Calculated properties

formula  symmetry  case  method  result
H1 S2 Sb1  C2/m, monoclinic  -  SCAN  median optical excitation energy 4.261 eV
In4GaAs4Sb  R3m  -  DFT-r2SCAN  average volume per atom 28.6 A^3/atom
Mg5FeS6  C2/m  -  DFT (LDA)  D(E) averaged from about 0.4 eV below to about 0.4 eV above EF 0.344 states/eV per atom; spin polarization ratio near the Fermi energy -99.72 %; highest spin moment of any atom 3.250 μB
TiSiO4  P21  -  DFT-r2SCAN  E_form -3.12 eV per atom
Cd4 Hf1 Sc3  P4/mmm, tetragonal  using the Sc3HfZn4 cell parameters  BLYP  D(E) averaged from about 0.2 eV below to about 0.2 eV above EF 1.128 states/eV per atom
Br1 Cs1 F2  R-3m, rhombohedral  using the RbBrF2 cell parameters  SOGGA  calculated minimum vertical band gap 3.228 eV
CdZrO3  R-3  at 6 GPa  DFT-r2SCAN  average volume per atom 12.9 A^3/atom
K4 O4 Th1  C2/m, monoclinic  -  DFT-HSE06  E_form -2.06 eV per atom